formula & space group & functional & calculated bandgap energy [eV] \\
\hline
CsFeO2 & I-42d & HSE06 hybrid DFT & 4.82 \\